Calculated properties

With rev-vdW-DF2 on r2SCAN+rVV10 geometries, we obtain for one Nb atom on a substrate-free 1H-WS₂ single layer with an isolated S vacancy in the upper atomic plane of S (remark: the same calculation in r2SCAN+rVV10 missed its lab check) a binding energy (at its deepest site, against the free atom, positive if bound) of 5.61 eV, an energy relative to the free atom (at the transition state for passing through) of -1.26 eV, an energy relative to an adatom on the pristine sheet (at its deepest site) of -3.19 eV and an energy relative to an adatom on the pristine sheet (at the transition state for passing through) of 1.15 eV. With HSE06+rVV10 on r2SCAN+rVV10 geometries, we obtain for one V atom on a free-standing octahedral (1T) HfS₂ monolayer missing one S atom from its upper face (remark: the same calculation in r2SCAN+rVV10 missed its lab check) a binding energy (at its deepest site, against the free atom, positive if bound) of 3.29 eV, an energy relative to the free atom (at the transition state for passing through) of -1.06 eV, an energy relative to an adatom on the pristine sheet (at its deepest site) of -0.32 eV and an energy relative to an adatom on the pristine sheet (at the transition state for passing through) of 1.90 eV. Calculations on single Ta atom on freestanding pristine monolayer InSe with r2SCAN+rVV10 (remark: this method missed its lab check; the atom pulls one of the sheet's from its place; a lower state that displaces an atom of the sheet isn't counted) yield a binding energy (at its deepest site, against the free atom, positive if bound) of 4.52 eV and an energy relative to bulk Ta (at its deepest site) of 3.78 eV. Calculations on one Y atom on free-standing graphene with a divacancy rebuilt as three pentagons and three heptagons with rev-vdW-DF2 on r2SCAN+rVV10 geometries (remark: the same calculation in r2SCAN+rVV10 missed its lab check; an electronic state is unsure) yield a binding energy (at its deepest site, against the free atom, positive if bound) of 3.95 eV, an energy relative to the free atom (at the transition state for passing through) of 2.18 eV, an energy relative to an adatom on the pristine sheet (at its deepest site) of -2.25 eV and an energy relative to an adatom on the pristine sheet (at the transition state for passing through) of 3.87 eV. Calculations on isolated Mg atom on suspended pristine bilayer SiO₂ (hexagonal) with rev-vdW-DF2 on r2SCAN+rVV10 geometries (remark: the same calculation in r2SCAN+rVV10 missed its lab check) yield a binding energy (at its deepest site, against the free atom, positive if bound) of 0.12 eV and an energy relative to the free atom (at the transition state for passing through) of 1.20 eV. With RPBE on rev-vdW-DF2 geometries, we obtain for Pd adatom on free-standing O-doped 1H-TaS₂ monolayer (one upper-face S replaced by O) (remark: the same calculation in r2SCAN+rVV10 missed its lab check) a binding energy (at its deepest site, against the free atom, positive if bound) of 2.34 eV, an energy relative to the free atom (at the transition state for passing through) of 0.61 eV, an energy relative to an adatom on the pristine sheet (at its deepest site) of -0.04 eV and an energy relative to an adatom on the pristine sheet (at the transition state for passing through) of 2.91 eV. With RPBE on rescaled r2SCAN geometries, we obtain for the In-Rh pair (In on Cu's site and Rh on Cu's site) in Cu (space group Fm3̄m) (cell with 108 lattice sites, actual separation 2.63 Å, nominal site separation 2.53 Å, 4 mutual host neighbours) (remark: the same calculation in r2SCAN missed its lab check on indium's pairs in Cu and Ag) a binding energy (positive if they attract) of 0.160 eV. With rev-vdW-DF2 on r2SCAN+rVV10 geometries, we obtain for single Ti atom on free-standing graphene with a six-atom vacancy (one ring removed) whose 6 edge atoms are each terminated by one F (remark: the same calculation in r2SCAN+rVV10 missed its lab check; a lower state that displaces an atom of the sheet isn't counted) a binding energy (at its deepest site, against the free atom, positive if bound) of 2.15 eV and an energy relative to an adatom on the pristine sheet (at its deepest site) of -0.39 eV. Calculations on one Mo atom on free-standing pristine graphene, at 6% biaxial tension with HSE06+rVV10 on r2SCAN+rVV10 geometries (remark: the same calculation in r2SCAN+rVV10 missed its lab check) yield a binding energy (at its deepest site, against the free atom, positive if bound) of 0.93 eV and an energy relative to the free atom (at the transition state for passing through) of 2.47 eV. Calculations on Re adatom on free-standing graphene with a hexavacancy (one six-membered ring missing) whose 6 rim atoms are replaced by O with rev-vdW-DF2 on r2SCAN+rVV10 geometries (remark: the same calculation in r2SCAN+rVV10 missed its lab check; a second code binds it more weakly; a lower state that displaces an atom of the sheet isn't counted) yield a binding energy (at its deepest site, against the free atom, positive if bound) of 2.17 eV. With r2SCAN+rVV10, we obtain for Ru single atom on defective free-standing 1H-WS₂ monolayer with a four-atom vacancy (1 W + 3 neighbouring S) cut from the upper side (remark: this method missed its lab check) a binding energy (at its deepest site, against the free atom, positive if bound) of 7.46 eV, an energy relative to bulk Ru (at its deepest site) of -0.78 eV and an energy relative to an adatom on the pristine sheet (at its deepest site) of -4.93 eV. With rev-vdW-DF2 on r2SCAN+rVV10 geometries, we obtain for one In atom on free-standing monolayer 1T-HfSe2 with one Se vacancy in the upper face (remark: the same calculation in r2SCAN+rVV10 missed its lab check) a binding energy (at its deepest site, against the free atom, positive if bound) of 2.15 eV, an energy relative to the free atom (at the transition state for passing through) of 0.65 eV, an energy relative to an adatom on the pristine sheet (at its deepest site) of 0.06 eV and an energy relative to an adatom on the pristine sheet (at the transition state for passing through) of 2.86 eV. With RPBE on r2SCAN+rVV10 geometries, we obtain for 1T-HfSe₂ monolayer, free-standing, with adjacent upper-face and lower-face Se vacancies at minimum separation and one Li atom (remark: the same calculation in r2SCAN+rVV10 missed its lab check; the empty opening is metastable) a binding energy (at its deepest site, against the free atom, positive if bound) of 2.10 eV, an energy relative to the free atom (at the transition state for passing through) of -0.97 eV, an energy relative to an adatom on the pristine sheet (at its deepest site) of 0.35 eV and an energy relative to an adatom on the pristine sheet (at the transition state for passing through) of 1.47 eV. Calculations on one K atom on a free-standing 1H-MoSe₂ monolayer with a top-bottom Se vacancy pair at the closest possible separation with r2SCAN+rVV10 (remark: this method missed its lab check) yield a binding energy (at its deepest site, against the free atom, positive if bound) of 2.70 eV, an energy relative to bulk K (at its deepest site) of -1.78 eV and an energy relative to an adatom on the pristine sheet (at its deepest site) of -1.09 eV. With rev-vdW-DF2 on r2SCAN+rVV10 geometries, we obtain for one Mo atom on free-standing monolayer 1T-HfSe2 with one Se vacancy in the upper face (remark: the same calculation in r2SCAN+rVV10 missed its lab check) a binding energy (at its deepest site, against the free atom, positive if bound) of 4.03 eV, an energy relative to the free atom (at the transition state for passing through) of -2.53 eV, an energy relative to an adatom on the pristine sheet (at its deepest site) of -0.14 eV and an energy relative to an adatom on the pristine sheet (at the transition state for passing through) of 1.36 eV. With HSE06+rVV10 on r2SCAN+rVV10 geometries, we obtain for one Na adatom on unsupported graphene with a hexagonal hexavacancy, one whole carbon ring taken out (remark: the same calculation in r2SCAN+rVV10 missed its lab check) a binding energy (at its deepest site, against the free atom, positive if bound) of 3.13 eV and an energy relative to an adatom on the pristine sheet (at its deepest site) of -2.33 eV. Calculations on one Zn atom on a free-standing octahedral (1T) ZrS₂ monolayer missing one S atom from its upper face with rev-vdW-DF2 on r2SCAN+rVV10 geometries (remark: the same calculation in r2SCAN+rVV10 missed its lab check) yield a binding energy (at its deepest site, against the free atom, positive if bound) of 0.87 eV, an energy relative to the free atom (at the transition state for passing through) of 0.98 eV, an energy relative to an adatom on the pristine sheet (at its deepest site) of -0.92 eV and an energy relative to an adatom on the pristine sheet (at the transition state for passing through) of 0.93 eV. With RPBE on rescaled r2SCAN geometries, we obtain for the Al-H pair (Al on Ru's site and interstitial H) in Ru (space group P6₃/mmc) (supercell of 96 sites, pair distance 3.28 Å, 3 shared host neighbours, H with 6 neighbouring Ru) (remark: not checked against measurements) a binding energy (positive if they attract) of 0.057 eV. With rev-vdW-DF2 on r2SCAN+rVV10 geometries, we obtain for 1H-WSe₂ monolayer, free-standing, with two side-by-side Se vacancies in the upper Se plane and one Ta atom (remark: the same calculation in r2SCAN+rVV10 missed its lab check) a binding energy (at its deepest site, against the free atom, positive if bound) of 6.87 eV, an energy relative to the free atom (at the transition state for passing through) of -2.10 eV, an energy relative to an adatom on the pristine sheet (at its deepest site) of -5.05 eV and an energy relative to an adatom on the pristine sheet (at the transition state for passing through) of -0.28 eV. With RPBE on r2SCAN+rVV10 geometries, we obtain for Ag (single atom) / free-standing pristine 1L 1H-MoS₂ (remark: the same calculation in r2SCAN+rVV10 missed its lab check) a binding energy (at its deepest site, against the free atom, positive if bound) of 0.16 eV and an energy relative to the free atom (at the transition state for passing through) of 6.85 eV. Calculations on one Li atom on a free-standing octahedral (1T) SnS₂ monolayer missing one S atom from its upper face with HSE06+rVV10 on r2SCAN+rVV10 geometries (remark: the same calculation in r2SCAN+rVV10 missed its lab check) yield a binding energy (at its deepest site, against the free atom, positive if bound) of 3.18 eV, an energy relative to the free atom (at the transition state for passing through) of -1.06 eV, an energy relative to an adatom on the pristine sheet (at its deepest site) of -0.54 eV and an energy relative to an adatom on the pristine sheet (at the transition state for passing through) of 1.58 eV. With RPBE on r2SCAN+rVV10 geometries, we obtain for single Ru adatom on a free-standing pristine 1T-SnS₂ monolayer (remark: the same calculation in r2SCAN+rVV10 missed its lab check; may not be converged) a binding energy (at its deepest site, against the free atom, positive if bound) of 4.44 eV and an energy relative to the free atom (at the transition state for passing through) of -2.50 eV. With RPBE on r2SCAN+rVV10 geometries, we obtain for one Co atom on free-standing graphene with a single C vacancy whose 3 rim atoms are replaced by N (remark: the same calculation in r2SCAN+rVV10 missed its lab check) a binding energy (at its deepest site, against the free atom, positive if bound) of 4.06 eV, an energy relative to the free atom (at the transition state for passing through) of -2.28 eV, an energy relative to an adatom on the pristine sheet (at its deepest site) of -3.92 eV and an energy relative to an adatom on the pristine sheet (at the transition state for passing through) of -2.14 eV. With r2SCAN+rVV10, we obtain for one Co atom on a free-standing 1H-WS₂ monolayer with a top-bottom S vacancy pair at the closest possible separation (remark: this method missed its lab check) a binding energy (at its deepest site, against the free atom, positive if bound) of 3.39 eV, an energy relative to the free atom (at the transition state for passing through) of -0.86 eV, an energy relative to bulk Co (at its deepest site) of 1.50 eV, an energy relative to bulk Co (at the transition state for passing through) of 4.03 eV, an energy relative to an adatom on the pristine sheet (at its deepest site) of -1.25 eV and an energy relative to an adatom on the pristine sheet (at the transition state for passing through) of 1.28 eV.